Computed values

crystal, symmetry, case, theory, remark, result
HfMoC₂, "P6₃/mmc, hexagonal", -, r2SCAN, -, ρ_calc 11.08 g/cc; E_compound − E_competing phases -6 meV/atom; cohesive energy 7.44 eV per atom; density of states at the Fermi energy 0.03 per eV per atom
P6/mmm BaAg₅(0001)/Imma BaAg₂(011) stack, -, -, r²SCAN+rVV10, -, ideal work of separation (W_sep) 1.35 J/m^2; shortest distance across the interface 2.69 Å; ΔΦ (BaAg₅ relative to BaAg₂) 1.92 eV
junction between ZnCdSe (Zn fraction 0.125) and MgSeTe (Te fraction 0.125) on a (001) Zn₀.₂₅Cd₀.₇₅Se substrate, -, -, HSE06 + SOC, -, ΔEc (MgSe₀.₈₇₅Te₀.₁₂₅ relative to Zn₀.₁₂₅Cd₀.₈₇₅Se) 1.19 eV; ΔEv (Zn₀.₁₂₅Cd₀.₈₇₅Se relative to MgSe₀.₈₇₅Te₀.₁₂₅) 0.456 eV; computed energy gap of Zn₀.₁₂₅Cd₀.₈₇₅Se 1.44 eV; computed energy gap of MgSe₀.₈₇₅Te₀.₁₂₅ 3.08 eV
C2/m TaTe2(20-1) on P-3m1 SnS2(0001), -, -, r²SCAN+rVV10, -, shortest distance across the interface 3.72 Å; interfacial dipole shift -0.322 eV
Fm-3m ZrN(100) on P63mc GaN(10-10), -, -, r²SCAN+rVV10, -, shortest distance across the interface 2.12 Å; interfacial dipole shift -2.62 eV
Zn0.625Cd0.375S0.0625Se0.75Te0.1875/Cd0.8125Mg0.1875S on InP(001), -, -, HSE06 + SOC, -, ΔEc (Cd₀.₈₁₂₅Mg₀.₁₈₇₅S relative to Zn₀.₆₂₅Cd₀.₃₇₅S₀.₀₆₂₅Se₀.₇₅Te₀.₁₈₇₅) -0.151 eV; ΔEv (Zn₀.₆₂₅Cd₀.₃₇₅S₀.₀₆₂₅Se₀.₇₅Te₀.₁₈₇₅ relative to Cd₀.₈₁₂₅Mg₀.₁₈₇₅S) 0.923 eV; computed energy gap of Zn₀.₆₂₅Cd₀.₃₇₅S₀.₀₆₂₅Se₀.₇₅Te₀.₁₈₇₅ 1.66 eV; computed energy gap of Cd₀.₈₁₂₅Mg₀.₁₈₇₅S 2.43 eV
Pnma SrRuO3(100) on Fm-3m K2Te(110), -, -, r²SCAN+rVV10 with HSE06 band edges, this method failed a lab check: a barrier's change between two metals on one substrate, barrier height ΦBn 1.39 eV; barrier height ΦBp 1.39 eV
P2/c MgWO₄(110)/F4̄3m CdS(110), -, -, r²SCAN+rVV10 with HSE06 band edges, -, ΔEv (MgWO₄ relative to CdS) -2.08 eV; ΔEc (MgWO₄ relative to CdS) 0.622 eV
Sc6Al2N, Fm-3m, partner: GaN(10-10), r²SCAN with HSE06's edges, -, "electron injection barrier E_CBM − EF at the junction with GaN(101̄0) (r2SCAN, HSE06-corrected band edges) 1.33 eV; Schottky barrier height for holes φBp at the GaN(101̄0) contact, calculated with r2SCAN and HSE06 band-edge positions 1.86 eV"
F4̄3m BP(110)/P2₁/c LaTaO₄(100), -, -, r²SCAN+rVV10 with HSE06 band edges, -, ΔEv (BP relative to LaTaO₄) 2.89 eV; ΔEc (BP relative to LaTaO₄) -0.160 eV
Fm3̄m LiF(100)/R3̄m NaRhO₂(101̄4) stack, -, -, r²SCAN+rVV10, -, ideal work of separation (W_sep) 0.552 J/m^2; shortest distance across the interface 2.01 Å; interfacial dipole shift -0.577 eV
Os dissolved in Cu at 550 K, -, -, r2SCAN, -, ΔG_seg (bulk → GB) -0.165 eV; E_seg at the most stable site -0.255 eV; change in crystal volume due to one solute atom 3.76 Å3
Cr(110)/LaScO₃(100) interface, -, -, r²SCAN+rVV10, -, interfacial separation 1.41 Å
BiTeBr on HfSeS, -, -, r²SCAN+rVV10, -, areal binding energy 10.9 meV Å⁻²; interlayer spacing 3.39 Å; dipole-induced potential step at the interface -0.0213 eV
"Fm3̄m SrO(100)/F4̄3m AlAs(110), lattice match 2", -, -, r²SCAN+rVV10 with HSE06 band edges, -, ΔEv (SrO relative to AlAs) -1.42 eV; ΔEc (SrO relative to AlAs) 1.38 eV
Pt(001)/Sr₂TiO₄(001) interface, -, -, r²SCAN+rVV10 with HSE06 band edges, -, barrier height ΦBn 1.09 eV